Compound & Case & Theory & Remark & ⁷¹Ga quadrupole coupling constant (C_Q) [MHz] \\
\hline
amorphous InGaZnO4 with a low mass density of 4.75 g cm⁻³ & Ga atom (bonded to 4 O; 3.37 Å from the defect) at interstitial H (charge -1; as H on metal; nearest metals In at 1.9 Å, Zn at 1.9 Å, In at 2.3 Å, Ga at 3.1 Å and In at 3.3 Å) & LAK on r²SCAN geometries & such values missed their lab check; a learned potential made the glass; usually not the lowest form at this charge; includes a lasting rearrangement of the glass & 18.8 \\